DFT results

lithium platinum hydride (LiPtH$_{3}$) in Pm$\bar{3}$m, cubic
functional: DFT-PBEsol
formation energy: -0.39 eV per atom

potassium tin fluoride (KSnF$_{5}$) in P4/mmm, tetragonal
functional: DFT (r2SCAN)
formation energy: -2.86 eV per atom

Li2Zr3Ge3 in P63/mcm, no spin
functional: DFT (r2SCAN)
formation energy: -0.63 eV per atom

manganese iron carbide (Mn$_{5}$FeC$_{3}$) in Pmn2$_{1}$, orthorhombic
functional: DFT (r2SCAN)
formation energy: -0.04 eV per atom